First-principles data

formula  symmetry  case  method  average DOS within approximately ±0.4 eV of the Fermi level [states/eV per atom]
hafnium niobium titanium carbide Hf<sub>2</sub>Nb<sub>2</sub>TiC<sub>5</sub>  R3m, No. 160  -  rev-vdW-DF2  0.287
In<sub>5</sub>NP<sub>3</sub>Sb  Cm, No. 8  -  DFT-PBEsol  0.094
Zr<sub>5</sub>P<sub>2</sub>Se<sub>4</sub>  C2/m, No. 12  neutral P on the Se site (6-fold site), periodic cell with 33 atoms  r2SCAN+D3(BJ)  0.358
In-La-Ga compound InLaGa  P-62m, No. 189  -  BEEF-vdW  0.640